Calculated properties

Calculations on the (310) Pd4Ni surface (I4/m, #87) with DFT-r2SCAN yield an E_surf of 1.76 J m-2. Calculations on the (001) GeAsSe surface (Pnna, #52) with r2SCAN+rVV10 yield an E_surf of 0.15 J m-2. Calculations on the (210) La3SiN surface (Pm-3m, #221) with DFT-r2SCAN yield an E_surf of 0.91 J m-2. With DFT-r2SCAN, we obtain for the (10-11) AlW2C surface (P6_3/mmc, #194) an E_surf of 2.19 J m-2. With DFT-r2SCAN, we obtain for the (010) Tc2MoB surface (Cmcm, #63) (another termination) an E_surf of 3.24 J m-2. Calculations on the (103) surface of BaCaPd4Si4 (Pmma) with DFT-r2SCAN yield an E_surf of 1.04 J m-2. Calculations on the (310) Ru2BiCa2O7 surface (Cmc2_1, #36) with r2SCAN+rVV10 yield an E_surf of 1.29 J m-2. Calculations on the (001) Ir2KB2 surface (I4/mmm, #139) (another termination) with r2SCAN+rVV10 yield an E_surf of 0.83 J m-2.